[r2SCAN+rVV10] bare θ-TaN(0001), ending in Ta, Si atom (in C2H6Si; bonded to 2 C, and to 3 Ta of the surface) of reacted SiMe3Cl (split into C2H6Si (on Ta), CH3 (on Ta) and Cl (on Ta)), adsorbed at an areal density of 1.12/nm² (remark: the surface is metastable, as it has a lower form; other products may be lower): shortest bond length Si-C = 1.88 Å, longest bond length Si-C = 1.91 Å, shortest bond length Si-Ta (to the surface) = 2.62 Å, longest bond length Si-Ta (to the surface) = 2.66 Å, height above the adsorbate-free surface's top heavy atom = 2.1 Å
[r2SCAN+rVV10] clean (110) surface of tantalum, Si atom (in C3H9Si; bonded to 3 C, and to 3 Ta of the surface) of the adsorbed product of the step SiHMe3 → SiMe3* + H*, adsorbed at an areal density of 0.81/nm² (remark: the product may have lower forms): shortest bond length Si-C = 1.89 Å, longest bond length Si-C = 1.93 Å, shortest bond length Si-Ta (to the surface) = 2.75 Å, longest bond length Si-Ta (to the surface) = 2.78 Å, height above the adsorbate-free surface's top heavy atom = 2.3 Å
[r2SCAN+rVV10] bare 4H-polytype SiC(112̄0), surface Si atom (bonded to 3 C, and to C of the adsorbate; 0.1 Å above the adsorbate-free surface's top heavy atom) beside reacted SiMe3(NMe2) (split into C4H12NSi (on C and Si) and CH3 (on Si)), adsorbed at an areal density of 0.93/nm² (remark: other products may be lower): shortest bond length Si-C = 1.83 Å, longest bond length Si-C = 1.93 Å, bond length Si-C (to the adsorbate) = 1.88 Å